{"compound": "TlCu2ZrF8", "space_group": "C2/m", "method": "r2SCAN", "unsigned on-site spin magnetic moment (Cu, w/ SOC) [μ_B]": 0.42, "spin contribution to the total magnetic moment with SOC [μB per formula unit]": 0.99}
{"compound": "Al₄GaW", "space_group": "P6₃22", "method": "r2SCAN", "plasma energy ħω_p [eV]": 4.00, "v_F,rms [×10⁵ m/s]": 8.33, "ρλ [×10⁻¹⁶ Ω m²]": 26.0, "plasma frequency along the direction where it is lowest [eV]": 3.73, "highest plasma frequency ω_p in any direction [eV]": 4.12, "electrical resistivity times electron mean free path (ρ·λ) for transport along the best axis [×10⁻¹⁶ Ω m²]": 24.0}